DFT results

HSE06 run on one added water molecule (whole or as two hydroxyls) in amorphous In-Zn oxide (In:Zn = 2:1), at a site beside a void where it rests at charge 0 as two hydroxyls, with O bonded to Zn at 1.94 Å, In at 2.18 Å, Zn at 2.23 Å, and O bonded to Zn at 2.20 Å, In at 2.20 Å, In at 2.21 Å (remark: a learned potential made the glass; not checked against measurements, and a related check on crystals missed; one site in one model) finished: energy of the hydroxyl pair with respect to the undissociated molecule = -0.44 eV